Mg2Ge3O6(OH)4 (P1, No. 1); r2SCAN meta-GGA; ΔEf: -1.84 eV atom⁻¹
FeCr3O6 (R-3, No. 148); r²SCAN+U; ΔEf: -2.20 eV atom⁻¹
NbC10F5 (Cmmm, No. 65); r²SCAN+rVV10; ΔEf: -1.19 eV atom⁻¹
AlCrO3 (R-3); r²SCAN+U; ΔEf: -2.87 eV atom⁻¹
TiRhAs (P-62m); r²SCAN+rVV10; ΔEf: -0.93 eV atom⁻¹
ZnScGaO4 (R3m, No. 160); r²SCAN+rVV10; ΔEf: -2.63 eV atom⁻¹
Rb3FeS3 (P21/c); r²SCAN+rVV10; ΔEf: -1.19 eV atom⁻¹
BaCaMo2O8 (P2/c, No. 13); HSE06 hybrid DFT; ΔEf: -2.55 eV atom⁻¹
BeCN2 (R-3m); r²SCAN+rVV10; ΔEf: -0.32 eV atom⁻¹
SrCrO4 (I41/a); r²SCAN+rVV10; ΔEf: -2.58 eV atom⁻¹ [measured: SrCrO4 (monoclinic, P21/c): formation enthalpy = -1435 kJ/mol]
YAuTl (P-62m); r2SCAN meta-GGA; ΔEf: -0.67 eV atom⁻¹
Cs6PI3 (R-3c, No. 167); r²SCAN+rVV10; ΔEf: -1.15 eV atom⁻¹
KNpO4 (P4/nmm, No. 129); r2SCAN meta-GGA; ΔEf: -2.50 eV atom⁻¹
LiSrYF6 (P3); r2SCAN meta-GGA; ΔEf: -4.08 eV atom⁻¹
CrPdAs (P-62m, No. 189); GGA-PBE; ΔEf: -0.19 eV atom⁻¹
GdMg2P2 (P-3m1); r2SCAN meta-GGA; ΔEf: -1.08 eV atom⁻¹
AgAsP3Br (P21); r2SCAN meta-GGA; ΔEf: -0.14 eV atom⁻¹
CsBaScTe3 (Cmcm, No. 63); GGA-PBE; ΔEf: -1.37 eV atom⁻¹
tetragonal SiS2 (I-42d, No. 122); r2SCAN meta-GGA; ΔEf: -0.74 eV atom⁻¹ [measured: SiS2 (Ibam): formation enthalpy = -250.6 kJ/mol (298 K)]
Mn3Co4Ga (P4/mmm); r2SCAN meta-GGA; ΔEf: -0.16 eV atom⁻¹
In2ZrI6 (P2_1/c, No. 14); r²SCAN+rVV10; ΔEf: -0.84 eV atom⁻¹
ordered RbI1.5Br1.5 (Pmn2_1, No. 31); r²SCAN+rVV10; ΔEf: -1.05 eV atom⁻¹
LaMoO3 (Pnma, No. 62); r2SCAN meta-GGA; ΔEf: -2.81 eV atom⁻¹
TiFeCoGe (P4/nmm); r2SCAN meta-GGA; ΔEf: -0.38 eV atom⁻¹